DFT results

Sc6As3SeS2 (C2/m)
functional: r²SCAN
number of 3d electrons per scandium atom in filled states: 1.9
Sc 3d-band center vs. E_F (occupied states): -3.40 eV
number of 4s electrons per arsenic atom in filled states: 1.6
As 4s-band center vs. E_F (occupied states): -11.65 eV
number of 4p electrons per arsenic atom in filled states: 4.1
As 4p-band center vs. E_F (occupied states): -3.47 eV

Ni₂STaTe₂ (P2₁/m)
functional: r2SCAN+rVV10
number of 3d electrons per nickel atom in filled states: 8.9
Ni 3d-band center vs. E_F (occupied states): -1.92 eV
number of 5d electrons per tantalum atom in filled states: 4.1
Ta 5d-band center vs. E_F (occupied states): -3.07 eV
number of 5s electrons per tellurium atom in filled states: 1.8
Te 5s-band center vs. E_F (occupied states): -11.60 eV

SrLaIr2Ga2 (P-3m1)
functional: r²SCAN
number of 4s electrons per gallium atom in filled states: 1.3
Ga 4s-band center vs. E_F (occupied states): -6.71 eV
number of 4p electrons per gallium atom in filled states: 2.2
Ga 4p-band center vs. E_F (occupied states): -2.76 eV

C6H14N4S2 (P-1)
functional: r2SCAN+rVV10
number of 2p electrons per carbon atom in filled states: 2.7
band center ε_2p − E_VBM of occupied C states: -5.10 eV
number of 1s electrons per hydrogen atom in filled states: 0.6
band center ε_1s − E_VBM of occupied H states: -5.97 eV
number of 2p electrons per nitrogen atom in filled states: 3.6
band center ε_2p − E_VBM of occupied N states: -5.05 eV

H₁₂N₆NiO₄ (C2/m)
functional: r2SCAN+U+rVV10
number of 3d electrons per nickel atom in filled states: 8.3
band center ε_3d − E_VBM of occupied Ni states: -2.80 eV
number of 2p electrons per oxygen atom in filled states: 4.5
band center ε_2p − E_VBM of occupied O states: -4.44 eV
number of 2p electrons per nitrogen atom in filled states: 3.8
band center ε_2p − E_VBM of occupied N states: -6.17 eV

LiOH·H₂O (C2/m)
functional: r2SCAN+rVV10
number of 2p electrons per oxygen atom in filled states: 5.1
band center ε_2p − E_VBM of occupied O states: -2.45 eV
number of 1s electrons per hydrogen atom in filled states: 0.4
band center ε_1s − E_VBM of occupied H states: -5.65 eV

Na3In2(PO4)3 (C2/c)
functional: r²SCAN
number of 2p electrons per oxygen atom in filled states: 5.0
band center ε_2p − E_VBM of occupied O states: -2.46 eV

Al₂La₂Zn₁₅ (R3̄m)
functional: r²SCAN
number of 5d electrons per lanthanum atom in filled states: 3.3
La 5d-band center vs. E_F (occupied states): -2.37 eV
number of 4f electrons per lanthanum atom in filled states: 0.2
La 4f-band center vs. E_F (occupied states): -1.67 eV
number of 3d electrons per zinc atom in filled states: 10
Zn 3d-band center vs. E_F (occupied states): -7.92 eV

C6H5ClN4 (P21/c)
functional: r2SCAN+rVV10
number of 2p electrons per carbon atom in filled states: 2.6
band center ε_2p − E_VBM of occupied C states: -4.73 eV
number of 1s electrons per hydrogen atom in filled states: 0.7
band center ε_1s − E_VBM of occupied H states: -4.90 eV
number of 2p electrons per nitrogen atom in filled states: 3.5
band center ε_2p − E_VBM of occupied N states: -3.90 eV

Br₆HfK₂ (P2₁/c)
functional: r2SCAN+rVV10
number of 3p electrons per potassium atom in filled states: 6.0
band center ε_3p − E_VBM of occupied K states: -11.80 eV
number of 5d electrons per hafnium atom in filled states: 2.5
number of 4p electrons per bromine atom in filled states: 5.5
band center ε_4p − E_VBM of occupied Br states: -1.24 eV

La₂OSe₂ (Cmc2₁)
functional: r2SCAN+rVV10
number of 4p electrons per selenium atom in filled states: 4.6
band center ε_4p − E_VBM of occupied Se states: -1.37 eV

InLaMnS₃ (P2₁/m)
functional: r2SCAN+rVV10
number of 5d electrons per lanthanum atom in filled states: 1.8
number of 4f electrons per lanthanum atom in filled states: 0.2
band center ε_4f − E_VBM of occupied La states: -1.89 eV
number of 3d electrons per manganese atom in filled states: 5.3
band center ε_3d − E_VBM of occupied Mn states: -2.82 eV
number of 5s electrons per indium atom in filled states: 1.7

CrMnRh2 (P4/mmm)
functional: r²SCAN
number of 3d electrons per chromium atom in filled states: 4.9
Cr 3d-band center vs. E_F (occupied states): -2.05 eV
number of 3d electrons per manganese atom in filled states: 5.5
Mn 3d-band center vs. E_F (occupied states): -2.90 eV
number of 4d electrons per rhodium atom in filled states: 8.3
Rh 4d-band center vs. E_F (occupied states): -2.77 eV

LaIn2 (Imma)
functional: r²SCAN
number of 5d electrons per lanthanum atom in filled states: 2.2
La 5d-band center vs. E_F (occupied states): -1.70 eV
number of 4f electrons per lanthanum atom in filled states: 0.1
La 4f-band center vs. E_F (occupied states): -1.29 eV
number of 5s electrons per indium atom in filled states: 1.1
In 5s-band center vs. E_F (occupied states): -5.77 eV

AsS₂Te₃Y₆ (C2/m)
functional: r2SCAN+rVV10
number of 4d electrons per yttrium atom in filled states: 2.2
number of 4s electrons per arsenic atom in filled states: 1.5
As 4s-band center vs. E_F (occupied states): -11.59 eV
number of 4p electrons per arsenic atom in filled states: 3.9
As 4p-band center vs. E_F (occupied states): -3.51 eV
number of 5s electrons per tellurium atom in filled states: 1.6

Cs5IBr4 (I4/mmm)
functional: r2SCAN+rVV10
number of 5p electrons per cesium atom in filled states: 6.0
band center ε_5p − E_VBM of occupied Cs states: -6.74 eV
number of 5p electrons per iodine atom in filled states: 5.8
band center ε_5p − E_VBM of occupied I states: -0.36 eV
number of 4p electrons per bromine atom in filled states: 5.8
band center ε_4p − E_VBM of occupied Br states: -0.71 eV